Calculated properties

When Al(CH3CH(CH2)CH3)2F on the Al termination of NiAl(100) is calculated with detailed balance with unit sticking on r2SCAN+rVV10//rev-vdW-DF2 (remark: the same calculation in rev-vdW-DF2 missed its lab check on binding energies; some starts fell apart, so it may be short-lived), the log10 k_des(200 °C) in s⁻¹ is -9.6, the log10 k_des(300 °C) in s⁻¹ is -4.7 and the log10 k_des(400 °C) in s⁻¹ is -1.2.

When (Mg, Ti) co-doped layered hexagonal AlN with 16.7% Mg and 16.7% Ti on the cation sites, layers held flat (in-plane cell vectors of the wurtzite phase's (0001) plane scaled by -2% biaxial strain, one special quasi-random Al32Mg8Ti8N48 cell) is calculated with r2SCAN+rVV10, the effective coordination number of N is 3.4 and the mean bond length at N sites is 1.824 Å.

We ran PBEsol ΔSCF on r2SCAN+rVV10 geometries on a surface Mo atom (bonded to 10 Mo, and to 2 C and Ru of the adsorbate; 0.1 Å above the adsorbate-free surface's top heavy atom) beside intact adsorbed Ru(EtCp)2 on bare Mo(110) (coverage 0.89 per nm²) (remark: its lab check passed, but had no case like this; partly dissociated, with a bond stretched by over 18%) and found that its Mo 3d5/2 core-level binding energy (CLBE, Fermi-level reference, aligned to one measured peak) is 228.11 eV and its binding energy offset of the molybdenum 3d5/2 photoemission peak from the substrate's own peak is 0.21 eV.

We ran LAK ΔSCF on r2SCAN geometries on amorphous indium-gallium oxide (1:2 In:Ga) (non-defective cell, melt-quench realization 8) (remark: such values missed their lab check; a learned potential made the glass) and found that its shift of the mean ΔBE (O 1s − In 3d) from its value in crystalline In2O3 is 0.22 eV and its shift in the mean binding-energy separation (O 1s minus Ga 2p) with respect to crystalline β-Ga2O3 is -0.07 eV.

When gaseous Sb(iPr)Cl2 (name: dichloro(isopropyl)antimony) is calculated with binary-encounter-Bethe (BEB) theory on G0W0 levels//ωB97X-D3(BJ) (remark: not checked against measurements), the ⟨σ_ion v⟩ for Maxwellian electrons at kT_e = 2 eV is 5.1e-16 m³/s, the ⟨σ_ion v⟩ for Maxwellian electrons at kT_e = 3 eV is 4.3e-15 m³/s, the ⟨σ_ion v⟩ for Maxwellian electrons at kT_e = 5 eV is 2.9e-14 m³/s and the ⟨σ_ion v⟩ for Maxwellian electrons at kT_e = 10 eV is 1.5e-13 m³/s.

We ran DFT-r2SCAN on a Ga atom (bonded to 4 O; 3.25 Å from the defect) at an O vacancy holding one H (charge -1; as H on metal; the missing O was bonded to 2 In and 1 Ga; nearest metals In at 1.9 Å, In at 2.1 Å, Ga at 2.4 Å, Ga at 3.3 Å and Ga at 3.4 Å) in amorphous In-Ga-Zn-O (In:Ga:Zn = 3:2:1) (remark: such values missed their lab check; a learned potential made the glass; it may ionize in a larger cell; metals trap two of the electrons, and in HSE06 such forms are almost never as stable as charge +1) and found that its C_Q (e²qQ/h) of ⁷¹Ga is -19.9 MHz and its quadrupolar asymmetry is 0.27.

When an O atom (neighbours In at 2.04 Å (which has 5 O), In at 2.07 Å (5 O), In at 2.10 Å (5 O); 2.58 Å from the defect) at an O vacancy (charge +2; the missing O was bonded to 3 In and 1 Ga; nearest metals In at 2.4 Å, In at 2.5 Å, Ga at 2.7 Å, In at 2.7 Å and Ga at 3.2 Å) in amorphous indium-gallium oxide (1:1 In:Ga) is calculated with DFT-r2SCAN (remark: such values missed their lab check; a learned potential made the glass; the structure isn't a minimum in HSE06), the ¹⁷O quadrupole coupling constant (C_Q) is 5.86 MHz and the quadrupolar asymmetry is 0.20.

We ran DFT-HSE06 on V_Al near the interfaces of SiO2 on polar-terminated Al0.25Ga0.75N (3.1 Å into the Al0.25Ga0.75N from interface 1, the metal face, (0001), of Al0.25Ga0.75N against SiO2, site bonded to 4 N) (remark: one site in one model) and found that its net spin magnetic moment in charge state 0 is 3 Bohr magnetons, its shortest distance between N atoms on opposite sides of the vacancy, charge state 0 is 3.41 Å and its Hirshfeld spin moment of the N atom carrying the most spin, charge state 0 is 0.81 Bohr magnetons.

When the reaction Al(C2H5)2* + CuI* → Al(C2H5)2I* + Cu* on Al/Cu-terminated θ-CuAl2(101) is calculated with RPBE//rev-vdW-DF2, the ETS − EIS, with the reactants adsorbed separately as the initial state is 0.20 eV.

We ran PBE0-D3(BJ)//ωB97X-D3(BJ) on the gas-phase ion-pair formation e⁻ + AsCl2(hmds) → AsCl2⁻ + hmds⁺ (rearranged) + e⁻ (hmds: bis(trimethylsilyl)amido) (remark: not checked against measurements; a ground state's spin is unsure) and found that its thermochemical onset at 0 K is 7.08 eV.

When layered hexagonal (held flat) GaN with Be on 25% of the cation sites and Si on 25% of the cation sites (stress-free, one quasi-random Ga24Be12Si12N48 cell) is calculated with r2SCAN+rVV10 (remark: not checked against measurements), the relative energy with respect to the wurtzite phase is 485.6 meV per formula unit.

We ran r2SCAN on r2SCAN+rVV10 geometries on the reaction B-N + CH3OH → B-OCH3 + H-N of one molecule with one B-N bond in amorphous SiBCN with 8% H (modelled as Si28B24N54C8H10) (at one 1.51 Å bond picked as typical, with the attacked B bonded to 2 N and 1 C, and the leaving N to 1 B and 2 Si at angles of 124° and 140° to the bond) (remark: not checked against measurements; the glass is a bond-switching model; this glass's gap and easiest reactions may be those of defects) and found that its pre-reactive complex energy relative to the separated reactants (free molecule and empty glass) is -0.26 eV.

When the ligand transfer F* + GeCl4 → Cl* + GeFCl3, which hands Cl to a top Al atom (originally bonded to 2 O and 2 F) on a-Al2O3 with an areal fluorine density of 7.2×10¹⁴ cm⁻² (lateral cell area of 1.11 nm²) is calculated with transition-state theory on HSE06-D3(BJ)//r2SCAN+rVV10 (remark: r2SCAN+rVV10 missed its lab check on barriers; a lower path may exist; one patch of a glass that a learned potential made; the surface is metastable, as it has a lower form), the log10 of the gas-surface reaction rate per open site in s⁻¹ at 1 Torr and 150 °C, gas phase as the initial state is -2.5, the log10 of the gas-surface reaction rate per open site in s⁻¹ at 1 Torr and 250 °C, gas phase as the initial state is -1.9, the log10 of the gas-surface reaction rate per open site in s⁻¹ at 1 Torr and 350 °C, gas phase as the initial state is -1.5, the log10 of the rate constant (s⁻¹) from the adsorbed state at 150 °C is 0.8, the log10 of the rate constant (s⁻¹) from the adsorbed state at 250 °C is 2.9 and the log10 of the rate constant (s⁻¹) from the adsorbed state at 350 °C is 4.3.

When a Si dangling bond (backed by three Si, a centre of the Pb family) with As in place of the Si near the interface of SiO2/Si(001) (model 3) (0.9 angstroms inside the silicon from interface 1) is calculated with DFT-HSE06 (remark: one site in one model; not checked against measurements), the passivation reaction energy (negative if exothermic) exchanging atoms with grey As and Si (Fermi level at mid-gap of Si) is -1.54 eV.

When Sc_Hf-H_i in o-hafnium oxide in Pca21 (charge-state-specific ground-state geometry) is calculated with DFT-r2SCAN (remark: not checked against measurements), the lowest diagonal component of the elastic dipole tensor in its principal axes, for charge state -2 and a Fermi level at the valence band edge (positive if it swells the crystal) is -0.7 eV, the second-largest principal value of the elastic dipole tensor Pij at q = -2 with the Fermi level at the valence band edge (positive sign for expansion) is 8.1 eV and the P1 in the -2 charge state for EF = Ev (elastic dipole principal values ordered P1 ≥ P2 ≥ P3, positive for dilatation of the crystal) is 13.0 eV.

We ran DFT-r2SCAN on the point defect Ru_In in bixbyite indium oxide (indium site having 6 oxygen neighbours, mean distance 2.18 Å, excess of spin-up over spin-down worth 3 μB at charge +2 and 2 μB at charge +1) (remark: such barriers missed their lab check, and real ones can be far lower) and found that its Marcus barrier for conduction-band electron capture by the +2 charge state is 0.00 eV.

We ran DFT-r2SCAN on an O atom (bonded to 1 Ga and 3 Zn; 3.07 Å from the defect) at an O vacancy (charge 0; the missing O was bonded to 1 Ga and 3 Zn; nearest metals Zn at 1.5 Å, Zn at 1.6 Å, Zn at 1.6 Å, Ga at 2.6 Å and Zn at 3.2 Å) in amorphous Ga-Zn oxide (Ga:Zn = 1:5) (remark: such values missed their lab check; a learned potential made the glass) and found that its ¹⁷O quadrupole coupling constant (C_Q) is -2.96 MHz and its quadrupolar asymmetry is 0.35.

When a 5-atom Ti cluster on the bare RuAl(110) surface (lowest-energy 2D structure, lying flat) is calculated with DFT-PBEsol, the d_min(Ti-Ti) in the cluster is 2.66 Å, the shortest distance to a surface Ru atom is 2.18 Å, the Q_Bader of the cluster is 3.16 e, the cluster net spin magnetic moment from Hirshfeld analysis is 1.8 Bohr magnetons and the adhesion energy from a single-point free-cluster reference at the supported geometry (positive if bound) is 21.47 eV.

When a C atom (bonded to 3 H and N; one of 8 alike) of intact adsorbed Hf(NMe2)4 on β-Si3N4(10-10) with 4.5 NH2 and 4.5 NH per nm² (coverage 0.76 per nm²) is calculated with r2SCAN ΔSCF on r2SCAN+rVV10 geometries (remark: its lab check passed, but had no case like this), the C 1s core ionization energy (relative to the vacuum level of the surface with no adsorbate, calibrated using one experimental peak) is 288.98 eV.

When the reaction H2* → 2 H* on Al/Rh-terminated RhAl(110) precovered with 15.8 Al per nm² (simulation cell of 1.01 nm² in the surface plane) is calculated with rev-vdW-DF2 (remark: this method missed its lab check on clean surfaces' barriers; the surface itself rearranges; it binds differently on the clean surface), the transition-state energy relative to that on the clean surface, both referenced to the gas phase is 1.34 eV.

We ran DFT-r2SCAN on Ce-doped polar orthorhombic ZrO2 (Pca2₁) with Ce on 12.5% of cation sites (Zr28Ce4O64 SQS (one configuration), (001) film strained biaxially by 0%, collective polarization reversal, o-t-o path) (remark: not checked against measurements) and found that its barrier height for polarization switching is 25.7 meV per formula unit, its ΔE between final and initial polarization states, E_final − E_initial, with dopants kept on their original sites is 3.0 meV per formula unit and its spontaneous polarization Ps (half the switched charge along c) is 45.6 μC/cm².

When a Zn atom (bonded to 4 O; 2.29 Å from the defect) at an O vacancy holding two H (charge +2; as one H on metal and a hydroxyl; the missing O was bonded to 2 Ga and 1 Zn; nearest metals Ga at 1.6 Å, Zn at 2.7 Å, Ga at 2.8 Å, Ga at 2.8 Å and Ga at 3.1 Å) in amorphous In-Ga-Zn-O (In:Ga:Zn = 1:2:1) is calculated with LAK on r2SCAN geometries (remark: such values missed their lab check; a learned potential made the glass; the sign means little, as η is near 1), the C_Q (e²qQ/h) of ⁶⁷Zn is -28.8 MHz.

We ran rev-vdW-DF2 on the band of the antisymmetric Si-C stretch of CH3 bonded to Si (mixed with the motion of the slab's own bonds; rock of CH3 bonded to Si; 2 modes per cell) at the reacting site before the step O-SiMe3* + ZrCl4 → O-ZrCl3* + SiMe3Cl (earlier: SiMe3(NMe2) binds at O-H and loses NMe2 as HNMe2) on SiO2(101) (α-cristobalite, 4.9 single silanols/nm²) (lateral cell size 1.6 nm²) and found that its ⟨d⟩ of the stretching bonds is 1.870 Å.

When SiBr4(ads) → SiBr3(ads) + Br(ads) on Mo3Si(110) (Si termination, Si precoverage 11.8 nm⁻²) (simulation cell of 1.35 nm² in the surface plane) is calculated with rev-vdW-DF2 (remark: the saddle is mainly another motion than the bond's breaking), the dTS(Si-Br), breaking bond is 2.28 Å, the ν_imag of the transition state (magnitude, slab frozen) is 57 cm⁻¹, the net Bader charge on the adsorbate in the activated complex is -0.21 e and the ZPE difference between transition state and initial state is -0.02 eV.

We ran TASK on r2SCAN geometries on Al-doped cubic ZnS (F-43m) with 6.25% of the Zn sites substituted (1.6×10²¹ cm⁻³) (neutral dopants in a periodic supercell, undoped r2SCAN lattice parameters, without SOC) (remark: the same calculation in HSE06 missed its lab check) and found that its calculated energy gap change due to doping, between the band edges of host character is 0.002 eV.

When the reaction O-H* + O-Zr(NEtMe)3* → (O)2Zr(NEtMe)2* + HNEtMe (later ligand exchange; following O-H* + Zr(NEtMe)4 → O-Zr(NEtMe)3* + HNEtMe; the grafted Zr is bonded to one O and one OH of the surface) on amorphous InGaZnO4 with 6.9 OH per nm² (1.16 nm² cell) is calculated with RPBE//r2SCAN+rVV10 (remark: r2SCAN+rVV10 missed its lab check on barriers; a higher saddle may lie on the way; may be largely strain; one patch of a glass that a learned potential made; other bonds change too; the forward barrier counts from a state in which a bond has already changed; the saddle covers only a later part of the step; the saddle covers only part of the step; the saddle may be that of another motion), the activation energy of the reverse reaction starting from the adsorbed products is 0.94 eV.

When C interstitial defect in the vicinity of the nitrided SiO2/4H-SiC{0001} polar-face interface (5.4 Å into the 4H-SiC from interface 2, the C face, (000-1), of 4H-SiC against nitrided SiO2, bonded to 1 C + 2 Si at charge +2, bonded to 4 Si at charge -2) is calculated with DFT-HSE06 (remark: one site in one model; the defect moves or rebonds away from this site; its depth differs with its charge; this method missed its lab check; includes rebonding), the vertical transition level for charge -1 to -2 above the VBM of 4H-SiC is 3.65 eV, the lattice relaxation energy following the vertical -1 → -2 transition is 0.68 eV, the vertical transition level for charge -2 to -1 above the VBM of 4H-SiC is 2.30 eV, the lattice relaxation energy following the vertical -2 → -1 transition is 0.67 eV and the offset ΔQ of the potential energy minima in the configuration coordinate diagram, -1/-2 is 9.4 amu^½ Å.

When an ordered monolayer of the amine C4H11N (R-NH2 → RNH2*, R = butyl) on bare CoSi2(111), ending in a Si-Co-Si trilayer is calculated with BEEF-vdW on rev-vdW-DF2 geometries (remark: this kind of calculation missed its lab check; at one density or more, not every molecule is bonded to the surface), the SAM packing density with the lowest energy per adsorbate (3.28 vs 4.1 vs 5.47) is 3.28 molecules/nm².

When Co(CH2CHCH2)(CO)3 + SiHCl3 → Co(SiCl3)(CO)3 + CH3CHCH2 (silylation, gas phase) is calculated with transition-state theory with Eckart tunneling on r2SCAN-D4//ωB97X-D3(BJ) (remark: not checked against measurements; part of the path wasn't followed, so the barrier may be higher), the log10 of the bimolecular rate constant in cm³/(molecule·s) at 100 °C (high-pressure limit) is -25.6, the log10 of the bimolecular rate constant in cm³/(molecule·s) at 200 °C (high-pressure limit) is -23.4, the log10 of the bimolecular rate constant in cm³/(molecule·s) at 300 °C (high-pressure limit) is -21.9 and the log10 of the bimolecular rate constant in cm³/(molecule·s) at 400 °C (high-pressure limit) is -20.8.

When a Zn atom (bonded to 4 O; 2.82 Å from the defect) at an O vacancy (charge +2; the missing O was bonded to 4 Zn; nearest metals Zn at 2.4 Å, Zn at 2.8 Å, Zn at 3.0 Å, Zn at 3.1 Å and Ga at 3.6 Å) in amorphous In-Ga-Zn-O (In:Ga:Zn = 1:3:6) is calculated with DFT-r2SCAN (remark: such values missed their lab check; a learned potential made the glass; includes a lasting rearrangement of the glass), the C_Q (e²qQ/h) of ⁶⁷Zn is 27.8 MHz and the quadrupolar asymmetry is 0.62.

We ran DFT-r2SCAN on an O vacancy with added S near the interface of amorphous SiO2 on amorphous InGaZnO4 (0.3 Å into the amorphous SiO2 from interface 1) (remark: one site in one model; a metastable level in HSE06; includes a wider rearrangement of the stack; its depth differs with its charge; the same calculation in HSE06 missed its lab check) and found that its thermodynamic charge-state transition energy (+2/+1) measured from the valence band top of amorphous InGaZnO4 is 1.04 eV.

When the band of the C-C stretch of CH bonded to two C (mixed with the bend of CH bonded to two C; the highest in wavenumber of 4 such; one mode per cell) at the reacting site after the step RuCp2 → Ru(C5H5)* + C5H5* on uncovered (111) face of aluminum (lateral cell size 1.1 nm²) is calculated with rev-vdW-DF2 (remark: the product may have lower forms), the ⟨d⟩ of the stretching bonds is 1.401 Å.